{"formula": "polar orthorhombic (Pca21) Hf₀.₅Zr₀.₅O₂ with N on 3.12% of the anion sites and compensating vacancies on 1.56% of the O sites", "case": "in-plane lattice fixed to the polar phase's (111) plane at -2% biaxial strain, most stable orientation of this phase, one Hf₁₆Zr₁₆O₆₁N₂ special quasirandom structure", "xc": "HSE06 on r2SCAN+rVV10 geometries", "remark": "not checked against measurements", "calculated electronic band gap (counting any defect levels) [eV]": 4.66}